When the reaction C3H9OSi* + H2 → C3H10OSi + H* at a full inhibitor layer of (dimethylamino)trimethylsilane (bound by SiMe3(NMe2) + H* → SiC3H9* + C2H7N; 2.7 per nm²) on OH-terminated a-MoO<sub>3</sub> (4.1 OH/nm²) as a model for molybdenum native oxide (slab cell with a surface area of 1.46 nm²) is calculated with ωB97M-V//r2SCAN+rVV10 (remark: r2SCAN+rVV10 missed its lab check on layers' densities and losses; a higher saddle may lie on the way; one patch of a glass that a learned potential made), the saddle-point energy relative to the isolated reactants is 1.42 eV.

When the reaction O-H* + WCl5 → O-WCl4* + HCl at a full inhibitor layer of acetic acid (bound by AcOH + OH* → C2H3O2* + H2O; 5.4 per nm²), less one molecule per cell, on amorphous Al2O3 with 7.2 OH per nm² (1.11 nm² cell) is calculated with rev-vdW-DF2//r2SCAN+rVV10 (remark: not checked against measurements; from a constrained structure, not a true saddle; one patch of a glass that a learned potential made; the reference layer relaxed to a lower form; the slab has a lower form), the saddle-point energy relative to the isolated reactants is 1.66 eV, the reaction barrier from the adsorbed state is 3.08 eV and the inhibitor-induced shift in transition-state energy (inhibited minus uninhibited surface, each at its best site) is 2.87 eV.

We ran ωB97M-V//r2SCAN+rVV10 on the reaction [C2H3O2]* + Hf(NO3)4 → NO3* + [C2H3O2]Hf(NO3)3 at a full inhibitor layer of acetic acid (bound by AcOH + OH* → C2H3O2* + H2O; 3.4 per nm²) on amorphous SiO<sub>2</sub> with 4.1 OH per 100 Å² of surface (slab cell with a surface area of 1.45 nm²) (remark: not checked against measurements; an unconfirmed saddle; one patch of a glass that a learned potential made; the slab has a lower form) and found that its saddle-point energy relative to the isolated reactants is 0.27 eV and its reaction barrier from the adsorbed state is 1.81 eV.

We ran rev-vdW-DF2 on r2SCAN+rVV10 geometries on the reaction Si-Si + HCl → Si-Cl + H-Si of one molecule with one Si-Si bond in hydrogenated amorphous silicon carbide (SiC:H) with 42% H (modelled as Si40C44H60) (at one 2.49 Å bond picked for a low product, with the attacked Si bonded to 1 H, 2 C and 1 Si, and the leaving Si to 3 C and 1 Si at angles of 98°, 107° and 135° to the bond) (remark: barely checked against measurements; the glass is a bond-switching model; probably about 0.2 eV too low, to judge by coupled cluster on molecules; the highest of 3 saddles) and found that its transition-state energy relative to the gas-phase molecule and pristine glass is 2.11 eV and its activation energy E<sub>a</sub> from the lowest-energy pre-reaction state at the bond is 1.74 eV.

We ran rev-vdW-DF2//r2SCAN+rVV10 on the reaction O-[C3H9Si]* + MoO2Cl2 → O-MoO2Cl* + [C3H9Si]Cl at a full inhibitor layer of (dimethylamino)trimethylsilane (bound by SiMe3(NMe2) + H* → SiC3H9* + C2H7N; 3.4 per nm²) on amorphous InGaZnO4 with 6.9 OH per nm² (1.16 nm² cell) (remark: not checked against measurements; one patch of a glass that a learned potential made; the slab has a lower form) and found that its saddle-point energy relative to the isolated reactants is 1.85 eV, its reaction barrier from the adsorbed state is 2.12 eV, its final-state energy with products adsorbed, relative to reactants at infinite separation is 1.51 eV and its reaction energy including product desorption, relative to the separated reactants is -0.52 eV.

When the reaction Ti-O + NH3 → Ti-NH2 + H-O of one molecule with one Ti-O bond in TiO<sub>2</sub> in the amorphous state (for one 1.92 Å Ti–O bond chosen for its low-energy transition state, attacked Ti coordinated by 5 O, leaving O by 3 Ti, Ti–O–Ti angles 105° and 114° to that bond) is calculated with rev-vdW-DF2 on r2SCAN+rVV10 geometries (remark: barely checked against measurements; a learned potential made the glass; other bonds change too; probably about 0.2 eV too low, to judge by coupled cluster on molecules; the search is unsure in glasses with a metal; the attacked bond doesn't fully break), the transition-state energy relative to the gas-phase molecule and pristine glass is 0.76 eV.

We ran optB88-vdW//r2SCAN+rVV10 on the reaction O-H* + Mo(C6H6)2 → O-Mo(C6H6)(C6H6·H)* on Cu<sub>2</sub>O(100) with 5.6 bridging OH/nm² (model of native copper oxide) (slab cell with a surface area of 1.43 nm²) (remark: r2SCAN+rVV10 missed its lab check on barriers; a lower path may exist; a structure isn't fully relaxed) and found that its saddle-point energy relative to the isolated reactants is 0.60 eV.

We ran ωB97M-V//r2SCAN+rVV10 with a CCSD(T) cluster correction on the reaction SiH2(g) + H* → SiH3* (insertion in a surface bond) at a surface Si atom at a step's edge on H-covered 4H-SiC(000-1) with bilayer steps (2.62 nm² cell) (remark: not checked against measurements; a structure isn't fully relaxed) and found that its energy of the transition state above the separated reactants is -0.63 eV.

When the reaction Ru(tmm)(CO)3 → Ru(tmm)(CO)2* + CO* (Ru(tmm)(CO)3 = tricarbonyl(trimethylenemethane)ruthenium) at a full inhibitor layer of butylphosphonic acid (bound by BuPO3H2 → PC4H10O3* + ½ H2; 5.6 per nm²), less one molecule per cell, on clean TiN(100) surface (slab cell with a surface area of 1.78 nm²) is calculated with r2SCAN+rVV10 (remark: not checked against measurements; from a constrained structure, not a true saddle), the saddle-point energy relative to the isolated reactants is 3.34 eV, the reaction barrier from the adsorbed state is 3.88 eV and the inhibitor-induced shift in transition-state energy (inhibited minus uninhibited surface, each at its best site) is 4.11 eV.

When the reaction O-H* + MoO2Cl2 → O-MoO2Cl* + HCl at a full inhibitor layer of acetic acid (bound by AcOH + OH* → C2H3O2* + H2O; 4.5 per nm²), less one molecule per cell, on m-ZrO<sub>2</sub>(-111) hydroxylated with 4.5 bridging OH nm⁻² (slab cell with a surface area of 1.33 nm²) is calculated with ωB97M-V//r2SCAN+rVV10 (remark: not checked against measurements), the saddle-point energy relative to the isolated reactants is -0.91 eV, the reaction barrier from the adsorbed state is 1.33 eV, the inhibitor-induced shift in transition-state energy (inhibited minus uninhibited surface, each at its best site) is 1.24 eV and the reaction energy including product desorption, relative to the separated reactants is -0.98 eV.

We ran PBE0-D3(BJ) on r2SCAN+rVV10 geometries on the reaction Si-O + HF → Si-F + H-O of one molecule with one Si-O bond in BPSG (Si<sub>28</sub>B<sub>6</sub>P<sub>4</sub>O<sub>75</sub> model, Si:B:P = 14:3:2) (lowest among the bonds of this kind examined) (remark: barely checked against measurements; the glass is a bond-switching model; probably about 0.2 eV too low, to judge by coupled cluster on molecules) and found that its transition-state energy relative to the gas-phase molecule and pristine glass is 0.65 eV.

When the reaction aniline → NHPh* + H* (by N-H scission) on hydroxylated monoclinic HfO2(-111), with 2.3 terminal OH and 2.3 bridging OH per nm² (1.31 nm² cell) is calculated with HSE06-D3(BJ)//r2SCAN+rVV10 (remark: r2SCAN+rVV10 missed its lab check on barriers; the reference surface relaxed to a lower form; the surface rearranged as it relaxed), the saddle-point energy relative to the isolated reactants is -0.89 eV.

When the reaction [C5H7O2]* + Ta(NMe2)5 → NMe2* + [C5H7O2]Ta(NMe2)4* (Ta(NMe2)5 = pentakis(dimethylamido)tantalum) at a full inhibitor layer of acetylacetone (enol) (bound by Hacac → C5H7O2* + ½ H2; 2.7 per nm²), less one molecule per cell, on bare Cu(111) (1.48 nm² cell) is calculated with rev-vdW-DF2//r2SCAN+rVV10 (remark: not checked against measurements; from a constrained structure, not a true saddle), the saddle-point energy relative to the isolated reactants is 0.09 eV and the reaction barrier from the adsorbed state is 0.90 eV.

When the reaction SiH2I2 → SiH2I* + I* on a-Si<sub>3</sub>N<sub>4</sub> with 4.3 NH<sub>2</sub>/nm² and 4.3 NH/nm² (slab cell with a surface area of 1.16 nm²) is calculated with rev-vdW-DF2//r2SCAN+rVV10 (remark: r2SCAN+rVV10 missed its lab check on barriers; its edge-sharing tetrahedra may be unusually reactive; one patch of a glass that a learned potential made; the slab has a lower form), the saddle-point energy relative to the isolated reactants is -0.03 eV.

We ran r2SCAN on r2SCAN+rVV10 geometries on the reaction Si-O + H2O → Si-OH + H-O of one molecule with one Si-O bond in CaMgSi<sub>2</sub>O<sub>6</sub> in the amorphous state (local geometry of one site picked for a low-energy final state: 1.91 Å bond from the attacked Si (5 O ligands) to the leaving O (bound to 2 Si and 1 Mg, angles to the bond 93° and 138°)) (remark: barely checked against measurements; a learned potential made the glass; other bonds change too; probably about 0.2 eV too low, to judge by coupled cluster on molecules; the search is unsure in glasses with a metal; the highest of 2 saddles) and found that its transition-state energy relative to the gas-phase molecule and pristine glass is 0.57 eV.

We ran rev-vdW-DF2 on r2SCAN+rVV10 geometries on the reaction Si-H + H2 → Si-H + H2 of one molecule with one Si-H bond in amorphous SiN:H network in which H makes up 20% of the atoms (Si<sub>44</sub>N<sub>62</sub>H<sub>26</sub> cell) (r(Si–H) = 1.47 Å, one bond selected for low E<sub>product</sub>, attacked Si CN = 1 (H) + 3 (N), leaving H CN = 1 (Si)) (remark: barely checked against measurements; the glass is a bond-switching model; other bonds change too; probably about 0.2 eV too low, to judge by coupled cluster on molecules) and found that its transition-state energy relative to the gas-phase molecule and pristine glass is 2.42 eV and its activation energy E<sub>a</sub> from the lowest-energy pre-reaction state at the bond is 2.60 eV.

We ran optB88-vdW//r2SCAN+rVV10 on the reaction Hf(NMe2)4 → Hf(NMe2)3* + NMe2* (Hf(NMe2)4 = tetrakis(dimethylamido)hafnium) at a full inhibitor layer of acetic acid (bound by AcOH → C2H3O* + O* + ½ H2; 3.9 per nm²) on bare Mo(110) (1.54 nm² cell) (remark: not checked against measurements; an unconfirmed saddle) and found that its saddle-point energy relative to the isolated reactants is -0.30 eV, its reaction barrier from the adsorbed state is 0.78 eV and its inhibitor-induced shift in transition-state energy (inhibited minus uninhibited surface, each at its best site) is 2.46 eV.

We ran r2SCAN+rVV10 on the reaction [C5H6O2]H* + Hf(NEtMe)4 → [C5H6O2]Hf(NEtMe)3* + HNEtMe (Hf(NEtMe)4 = tetrakis(ethylmethylamido)hafnium) at a full inhibitor layer of acetylacetone (enol) (bound by Hacac → C5H7O2* + ½ H2; 2.5 per nm²), less one molecule per cell, on bare Ru(0001) slab (slab cell with a surface area of 1.57 nm²) (remark: not checked against measurements) and found that its saddle-point energy relative to the isolated reactants is -1.05 eV, its reaction barrier from the adsorbed state is 0.34 eV, its final-state energy with products adsorbed, relative to reactants at infinite separation is -1.89 eV and its reaction energy including product desorption, relative to the separated reactants is -1.81 eV.

When the reaction Si-CH3 + H2 → Si-H + CH4 of one molecule with one Si-CH3 bond in OSG (SiCOH) with one methyl group per three Si atoms (modeled as Si<sub>30</sub>C<sub>10</sub>O<sub>55</sub>H<sub>30</sub>) (lowest among the bonds of this kind examined) is calculated with r2SCAN+rVV10 (remark: barely checked against measurements; the glass is a bond-switching model; probably about 0.2 eV too low, to judge by coupled cluster on molecules), the transition-state energy relative to the gas-phase molecule and pristine glass is 2.76 eV.

We ran RPBE//r2SCAN+rVV10 on the reaction Mo(cht)(CO)3 → C10H7MoO3* + H* (by C-H scission; Mo(cht)(CO)3 = tricarbonyl(cycloheptatriene)molybdenum) on bare C54-TiSi<sub>2</sub>(001) slab (slab cell with a surface area of 1.57 nm²) (remark: r2SCAN+rVV10 missed its lab check on barriers; a lower path may exist; other bonds change too; the slab has a lower form) and found that its saddle-point energy relative to the isolated reactants is 0.86 eV and its largest barrier from a minimum on the path itself is 1.31 eV.

We ran rev-vdW-DF2 on r2SCAN+rVV10 geometries on the reaction Si-O + H2 → Si-H + H-O of one molecule with one Si-O bond in phosphosilicate glass (P/Si molar ratio 0.125, simulated as Si<sub>32</sub>P<sub>4</sub>O<sub>74</sub>) (on average for 3 bonds taken as representative) (remark: barely checked against measurements; the glass is a bond-switching model; probably about 0.2 eV too low, to judge by coupled cluster on molecules) and found that its transition-state energy relative to the gas-phase molecule and pristine glass is 2.59 eV and its activation energy E<sub>a</sub> from the lowest-energy pre-reaction state at the bond is 2.57 eV.

We ran r2SCAN on r2SCAN+rVV10 geometries on the reaction Si-H + CH3OH → Si-OCH3 + H2 of one molecule with one Si-H bond in amorphous Si<sub>36</sub>N<sub>22</sub>C<sub>28</sub>H<sub>54</sub> (SiCN:H, [H] = 39 at.%) (one representative site: d(Si–H) = 1.5 Å, attacked Si neighbors 1 H + 1 N + 2 C, leaving H neighbors 1 Si) (remark: barely checked against measurements; the glass is a bond-switching model; probably about 0.2 eV too low, to judge by coupled cluster on molecules) and found that its transition-state energy relative to the gas-phase molecule and pristine glass is 1.75 eV and its activation energy E<sub>a</sub> from the lowest-energy pre-reaction state at the bond is 2.04 eV.

We ran r2SCAN+rVV10 on the reaction Ta(NMe2)5 → Ta(NMe2)4* + NMe2* (Ta(NMe2)5 = pentakis(dimethylamido)tantalum) at a full inhibitor layer of aniline (bound by aniline → C6H6N* + ½ H2; 2.0 per nm²), less one molecule per cell, on bare W(110) slab (slab cell with a surface area of 1.48 nm²) (remark: not checked against measurements; a lower path may exist) and found that its saddle-point energy relative to the isolated reactants is -0.36 eV, its reaction barrier from the adsorbed state is 0.90 eV and its inhibitor-induced shift in transition-state energy (inhibited minus uninhibited surface, each at its best site) is 2.18 eV.

When the reaction Si-O + H2O → Si-OH + H-O of one molecule with one Si-O bond in CH<sub>2</sub>-bridged OSG (SiCOH) with CH<sub>2</sub> at 25% of the bridging sites (modeled as Si<sub>32</sub>C<sub>16</sub>O<sub>48</sub>H<sub>32</sub>) (on average for 3 bonds taken as representative) is calculated with PBE0-D3(BJ) on r2SCAN+rVV10 geometries (remark: barely checked against measurements; the glass is a bond-switching model; probably about 0.2 eV too low, to judge by coupled cluster on molecules), the transition-state energy relative to the gas-phase molecule and pristine glass is 1.51 eV and the activation energy E<sub>a</sub> from the lowest-energy pre-reaction state at the bond is 1.99 eV.

We ran rev-vdW-DF2 on r2SCAN+rVV10 geometries on the reaction Ta-O + H2O → Ta-OH + H-O of one molecule with one Ta-O bond in amorphous Ta2O5 (at one 1.92 Å bond picked for a low product, with the attacked Ta bonded to 6 O, and the leaving O to 2 Ta at an angle of 143° to the bond) (remark: barely checked against measurements; a learned potential made the glass; probably about 0.2 eV too low, to judge by coupled cluster on molecules; the search is unsure in glasses with a metal; the attacked bond doesn't fully break) and found that its transition-state energy relative to the gas-phase molecule and pristine glass is 0.52 eV.

When the reaction Si-O + HF → Si-F + H-O of one molecule with one Si-O bond in amorphous Si4O5N2 (at one 1.64 Å bond picked for a low transition state, with the attacked Si bonded to 3 O and 1 N, and the leaving O to 2 Si at an angle of 125° to the bond) is calculated with PBE0-D3(BJ) on r2SCAN+rVV10 geometries (remark: barely checked against measurements; a learned potential made the glass; probably about 0.2 eV too low, to judge by coupled cluster on molecules; the attacked bond doesn't fully break), the transition-state energy relative to the gas-phase molecule and pristine glass is 0.42 eV and the activation energy E<sub>a</sub> from the lowest-energy pre-reaction state at the bond is 0.60 eV.

When the reaction Si-N + HF → Si-F + H-N of one molecule with one Si-N bond in Si<sub>2</sub>N<sub>2</sub>O in the amorphous state (on average for 3 bonds taken as representative) is calculated with rev-vdW-DF2 on r2SCAN+rVV10 geometries (remark: barely checked against measurements; a learned potential made the glass; probably about 0.2 eV too low, to judge by coupled cluster on molecules; many such bonds gave no path; at some sites the attacked bond doesn't fully break), the transition-state energy relative to the gas-phase molecule and pristine glass is 1.46 eV and the activation energy E<sub>a</sub> from the lowest-energy pre-reaction state at the bond is 1.83 eV.

We ran r2SCAN+rVV10 on the reaction Al-O + NH3 → Al-NH2 + H-O of one molecule with one Al-O bond in Zr<sub>2</sub>Al<sub>2</sub>O<sub>7</sub> in the amorphous state (on average for 3 bonds taken as representative) (remark: barely checked against measurements; a learned potential made the glass; probably about 0.2 eV too low, to judge by coupled cluster on molecules; the search is unsure in glasses with a metal; at some sites the attacked bond doesn't fully break; at some sites it includes a lasting rearrangement of the glass) and found that its transition-state energy relative to the gas-phase molecule and pristine glass is 2.52 eV.

When the reaction O-H* + Hf(NMe2)4 → O-Hf(NMe2)3* + HNMe2 (Hf(NMe2)4 = tetrakis(dimethylamido)hafnium) at a full inhibitor layer of (dimethylamino)trimethylsilane (bound by SiMe3(NMe2) + H* → SiC3H9* + C2H7N; 2.5 per nm²) on native-oxide model for ruthenium consisting of a disordered RuO<sub>2</sub> layer on Ru(0001) with 3.8 OH per square nanometre (slab cell with a surface area of 1.57 nm²) is calculated with rev-vdW-DF2//r2SCAN+rVV10 (remark: not checked against measurements; a surface atom is drawn up, over an unknown barrier; its electronic state is in doubt; one patch of a glass that a learned potential made; the top may be a constrained point on the way into the layer), the saddle-point energy relative to the isolated reactants is 0.61 eV and the inhibitor-induced shift in transition-state energy (inhibited minus uninhibited surface, each at its best site) is 3.40 eV.